{"formula": "Ti6V2Mo", "sg": "P-1", "xc": "DFT-r2SCAN", "Ti–Mo nearest-neighbor distance [Å]": 2.54, "first-neighbor distance r(V–V) [Å]": 2.64, "Ti–V nearest-neighbor distance [Å]": 2.66}
{"formula": "CsNiNp2S4", "sg": "Cmcm, no. 63", "xc": "DFT-r2SCAN", "Ni–S nearest-neighbor distance [Å]": 2.29, "Np–S nearest-neighbor distance [Å]": 2.71, "Cs–S nearest-neighbor distance [Å]": 3.42}
{"formula": "Na5AuAs2", "sg": "R-3m, no. 166", "xc": "DFT-r2SCAN", "Au–As nearest-neighbor distance [Å]": 2.48, "Na–As nearest-neighbor distance [Å]": 2.93, "Na–Au nearest-neighbor distance [Å]": 3.10, "first-neighbor distance r(Na–Na) [Å]": 3.15}
{"formula": "K2MgNiF6", "sg": "P4/mmm", "xc": "r2SCAN+U", "Mg–F nearest-neighbor distance [Å]": 1.98, "Ni–F nearest-neighbor distance [Å]": 2.00, "K–F nearest-neighbor distance [Å]": 2.81}
{"formula": "GdZn12", "sg": "I4/mmm", "xc": "DFT-r2SCAN", "first-neighbor distance r(Zn–Zn) [Å]": 2.55, "Gd–Zn nearest-neighbor distance [Å]": 3.12}
{"formula": "PbAs4Te7", "sg": "P-3m1, no. 164", "xc": "r2SCAN+rVV10", "As–Te nearest-neighbor distance [Å]": 2.83, "Pb–Te nearest-neighbor distance [Å]": 3.19}
{"formula": "hexagonal Co2Ge", "sg": "P63/mmc, no. 194", "xc": "DFT-r2SCAN", "Co–Ge nearest-neighbor distance [Å]": 2.33, "first-neighbor distance r(Co–Co) [Å]": 2.45}
{"formula": "TiCo2Sn2", "sg": "Pmmn", "xc": "DFT-r2SCAN", "Co–Sn nearest-neighbor distance [Å]": 2.54, "Ti–Co nearest-neighbor distance [Å]": 2.55}
{"formula": "Cu2PdSi", "sg": "I-4m2, no. 119", "xc": "DFT-r2SCAN", "first-neighbor distance r(Cu–Cu) [Å]": 2.60, "Cu–Pd nearest-neighbor distance [Å]": 2.60, "Cu–Si nearest-neighbor distance [Å]": 2.60}
{"formula": "C20H14F4I2N4O2", "sg": "P-1, no. 2", "xc": "r2SCAN+rVV10", "H–N nearest-neighbor distance [Å]": 1.02, "C–H nearest-neighbor distance [Å]": 1.08, "C–O nearest-neighbor distance [Å]": 1.23, "C–N nearest-neighbor distance [Å]": 1.33, "C–F nearest-neighbor distance [Å]": 1.34, "first-neighbor distance r(C–C) [Å]": 1.39}
{"formula": "Ag2Mg3F8", "sg": "C2/m", "xc": "DFT-r2SCAN", "Mg–F nearest-neighbor distance [Å]": 1.96, "Ag–F nearest-neighbor distance [Å]": 2.36}
{"formula": "Cu4O(AsO4)2", "sg": "Pnma", "xc": "DFT-r2SCAN", "As–O nearest-neighbor distance [Å]": 1.65, "Cu–O nearest-neighbor distance [Å]": 1.86}
{"formula": "GdPd2Ga", "sg": "Pnma, no. 62", "xc": "DFT-r2SCAN", "Pd–Ga nearest-neighbor distance [Å]": 2.54, "Gd–Ga nearest-neighbor distance [Å]": 3.02}
{"formula": "K3RuH7", "sg": "Fmm2, no. 42", "xc": "DFT-r2SCAN", "Ru–H nearest-neighbor distance [Å]": 1.64, "K–H nearest-neighbor distance [Å]": 2.55}
{"formula": "ThCN", "sg": "C2/m, no. 12", "xc": "DFT-r2SCAN", "first-neighbor distance r(C–C) [Å]": 1.25, "Th–N nearest-neighbor distance [Å]": 2.36}
{"formula": "YNi4Sn12", "sg": "Im-3, no. 204", "xc": "DFT-r2SCAN", "Ni–Sn nearest-neighbor distance [Å]": 2.54, "Y–Sn nearest-neighbor distance [Å]": 3.43}
{"formula": "Sr2Pd5Ge4", "sg": "Cmce", "xc": "DFT-r2SCAN", "Pd–Ge nearest-neighbor distance [Å]": 2.48, "Sr–Pd nearest-neighbor distance [Å]": 3.17}
{"formula": "La3RhGa", "sg": "C2/m, no. 12", "xc": "DFT-r2SCAN", "La–Rh nearest-neighbor distance [Å]": 2.79, "first-neighbor distance r(Ga–Ga) [Å]": 2.94}
{"formula": "YCu4Co3O12", "sg": "Im-3, no. 204", "xc": "r2SCAN+U", "Co–O nearest-neighbor distance [Å]": 1.86, "Cu–O nearest-neighbor distance [Å]": 1.94, "Y–O nearest-neighbor distance [Å]": 2.56}
{"formula": "RuPd12Pt3", "sg": "P4/mmm, no. 123", "xc": "DFT-r2SCAN", "first-neighbor distance r(Pd–Pd) [Å]": 2.74, "Ru–Pd nearest-neighbor distance [Å]": 2.74, "Pd–Pt nearest-neighbor distance [Å]": 2.76}
{"formula": "Ti3NbSn2C2", "sg": "P3m1", "xc": "DFT-r2SCAN", "Ti–C nearest-neighbor distance [Å]": 2.13, "Nb–C nearest-neighbor distance [Å]": 2.22, "Ti–Sn nearest-neighbor distance [Å]": 2.95}
{"formula": "K4CuMg3F12", "sg": "Im-3m", "xc": "DFT-r2SCAN", "Mg–F nearest-neighbor distance [Å]": 1.98, "Cu–F nearest-neighbor distance [Å]": 2.02, "K–F nearest-neighbor distance [Å]": 2.83}
{"formula": "Fe2V4O13", "sg": "P21/c, no. 14", "xc": "r2SCAN+U", "V–O nearest-neighbor distance [Å]": 1.65, "Fe–O nearest-neighbor distance [Å]": 1.95}
{"formula": "ordered Hf0.75Zr0.25P", "sg": "P3m1, no. 156", "xc": "DFT-r2SCAN", "Hf–P nearest-neighbor distance [Å]": 2.55, "Zr–P nearest-neighbor distance [Å]": 2.58}
{"formula": "C12H8CdN4O2", "sg": "P21/c", "xc": "r2SCAN+rVV10", "C–H nearest-neighbor distance [Å]": 1.08, "C–O nearest-neighbor distance [Å]": 1.27, "C–N nearest-neighbor distance [Å]": 1.33, "first-neighbor distance r(C–C) [Å]": 1.38, "Cd–N nearest-neighbor distance [Å]": 2.30}
{"formula": "V12MoAl3", "sg": "Pmmm, no. 47", "xc": "DFT-r2SCAN", "first-neighbor distance r(V–V) [Å]": 2.26, "V–Al nearest-neighbor distance [Å]": 2.66, "V–Mo nearest-neighbor distance [Å]": 2.67}
{"formula": "Na2S2O5", "sg": "P21/c, no. 14", "xc": "DFT-r2SCAN", "S–O nearest-neighbor distance [Å]": 1.47, "Na–O nearest-neighbor distance [Å]": 2.29}
{"formula": "Ta6C5", "sg": "P3112, no. 151", "xc": "DFT-r2SCAN", "Ta–C nearest-neighbor distance [Å]": 2.12}
{"formula": "ordered Hf0.75Zr0.25Pt3", "sg": "P4/mmm, no. 123", "xc": "DFT-r2SCAN", "Hf–Pt nearest-neighbor distance [Å]": 2.83, "first-neighbor distance r(Pt–Pt) [Å]": 2.83, "Zr–Pt nearest-neighbor distance [Å]": 2.84}
{"formula": "HfNi4Al3", "sg": "R-3m", "xc": "DFT-r2SCAN", "Ni–Al nearest-neighbor distance [Å]": 2.46, "Hf–Ni nearest-neighbor distance [Å]": 2.59}
{"formula": "Ba2AgAuAs2", "sg": "P-6m2", "xc": "r2SCAN+rVV10", "Ag–As nearest-neighbor distance [Å]": 2.64, "Au–As nearest-neighbor distance [Å]": 2.64, "Ba–Au nearest-neighbor distance [Å]": 3.46}
{"formula": "C15H8BrCl2FO", "sg": "Pc, no. 7", "xc": "r2SCAN+rVV10", "C–H nearest-neighbor distance [Å]": 1.08, "C–O nearest-neighbor distance [Å]": 1.22, "C–F nearest-neighbor distance [Å]": 1.34, "first-neighbor distance r(C–C) [Å]": 1.35, "C–Cl nearest-neighbor distance [Å]": 1.72, "C–Br nearest-neighbor distance [Å]": 1.89}